{"compound": "In2BiSbS6", "space_group": "Pmn21", "method": "AM05", "remark": "doubtful: it includes the strain energy of another functional's geometry", "formation energy [eV per atom]": -0.40}
{"compound": "trigonal ordered Ba0.5Ca0.5CuZn", "space_group": "P-3m1", "method": "DFT (PBEsol)", "bulk modulus [GPa]": 43}
{"compound": "rhombohedral InBiSb2Te6", "space_group": "R3m", "method": "rVV10", "calculated band gap [eV]": 0.00}
{"compound": "orthorhombic Al2GaNP2", "space_group": "Imm2", "system": "external pressure of 4.5 GPa", "method": "r2SCAN meta-GGA", "volume [Å³ per atom]": 16.1}
{"compound": "cubic Cu4RuNb", "space_group": "F-43m", "method": "DFT-LDA", "volume [Å³ per atom]": 12.1}
{"compound": "Ta3NbTe8", "space_group": "R-3m", "method": "rVV10", "remark": "without LO-TO splitting", "highest zone-center phonon frequency [cm⁻¹]": 226}
{"compound": "tetragonal Zr2N2O", "space_group": "I4/mmm", "method": "DFT (PBEsol)", "static dielectric constant": 14.8}
{"compound": "orthorhombic AgNa2Cl3", "space_group": "Immm", "method": "r2SCAN+D4", "calculated band gap [eV]": 3.03}
{"compound": "HfZr2C", "space_group": "C2/c", "method": "optB88-vdW", "remark": "doubtful: it includes the strain energy of another functional's geometry", "formation energy [eV per atom]": -0.46}
{"compound": "hexagonal ordered Si0.5Sn0.5", "space_group": "P63mc", "system": "+1% (0001) biaxial strain", "method": "GFN1-xTB (tight binding)", "energy relative to the unstrained cell [meV/atom]": 1.733, "mean in-plane stress, positive in tension [GPa]": 1.021}
{"compound": "monoclinic ordered In0.5Ga0.5Se0.25S0.75", "space_group": "Pm", "method": "DFT (PBEsol)", "hole mass (harmonic mean over directions) [m_e]": 0.550, "highest zone-centre vibration of the computed cell [cm⁻¹]": 393.9, "energy of mixing from InGaS2 and InGaSe2 in the P21/m structure [meV/atom]": 6.083}
{"compound": "tetragonal Cd2Mg2CsP3", "space_group": "P4mm", "method": "PET-OMat-S (machine-learned potential)", "bulk modulus [GPa]": 30}
{"compound": "trigonal Be8SeO7", "space_group": "P3m1", "method": "HSE06 hybrid DFT", "mean electron effective mass [electron masses]": 0.58}
{"compound": "tetragonal Sn2AuCu2Ag", "space_group": "I4mm", "system": "sheared by +5.4% between the [110] and [001] axes", "method": "r2SCAN meta-GGA", "remark": "without LO-TO splitting", "highest zone-center phonon frequency [cm⁻¹]": 174}
{"compound": "monoclinic ordered Al2Se1.5S1.5", "space_group": "Cm", "method": "rVV10", "formation energy [eV per atom]": -1.00}
{"compound": "orthorhombic SnIr3Ti3Li3Si2", "space_group": "Imm2", "system": "+2.25% (100) biaxial strain", "method": "HSE06 hybrid DFT", "remark": "without LO-TO splitting", "highest zone-center phonon frequency [cm⁻¹]": 494}
{"compound": "tetragonal Al4PtSi", "space_group": "P4/mmm", "method": "PET-OMat-S (machine-learned potential)", "bulk modulus [GPa]": 91}
{"compound": "rhombohedral NiCo2Ge2", "space_group": "R3m", "system": "+1.6% strain applied along the [11-20] axis", "method": "HSE06 hybrid DFT", "calculated band gap [eV]": 0.00}
{"compound": "TiPtSSe3", "space_group": "P3m1", "method": "rVV10", "formation energy [eV per atom]": -0.73}
{"compound": "tetragonal ordered Cd0.5Hg0.5Se", "space_group": "I-42d", "method": "DFT-LDA", "volume [Å³ per atom]": 27.5}
{"compound": "trigonal Be2MgP2", "space_group": "P-3m1", "system": "lattice parameters set to MgBe2As2 values", "method": "WC", "calculated band gap [eV]": 0.76}
{"compound": "LaHf2Cd3In6", "space_group": "C2/m", "system": "on the lattice of LaHf2Zn3In6", "method": "r2SCAN meta-GGA", "remark": "without LO-TO splitting", "highest zone-center phonon frequency [cm⁻¹]": 208}
{"compound": "monoclinic Al3Ti2", "space_group": "C2/m", "method": "MS-PBEl", "density of states within about 0.2 eV of the Fermi level [states/eV per atom]": 0.784}
{"compound": "rhombohedral SnPbSSe", "space_group": "R3m", "system": "+2.4% (0001) biaxial strain", "method": "PBE0-1/3", "remark": "doubtful: the cells may differ in a second way, such as a distortion that only some of them made, so their differences needn't come from the stated change", "calculated band gap [eV]": 1.30}